DFT results

- WMoSe2Te2 [P3m1, No. 156]: HSE06@PBE theoretical largest energy gap near the Fermi level 1.135 eV, theoretical E_gap (HOMO-LUMO) 1.135 eV
- corundum-type In2O3 [R-3c], Zn substituting for In, 1 in 12: PBEsol0 (remark: doubtful: the k-mesh, or the interpolation on it, may be too coarse) theoretical largest energy gap near the Fermi level 2.072 eV; vs expt.: undoped In2O3 (corundum type, R-3c): band gap 3.0 eV (approximate)
- Sn3Ge2SiN8 [Pm, No. 6]: HSE06@PBE theoretical largest energy gap near the Fermi level 2.338 eV, theoretical E_gap (HOMO-LUMO) 2.338 eV
- Sr2ZrTiO6 [I4/m, No. 87], N-for-O substitution (6-fold site), substituted fraction x = 1/24: PBEsol theoretical largest energy gap near the Fermi level 2.094 eV, theoretical E_gap (HOMO-LUMO) 0.000 eV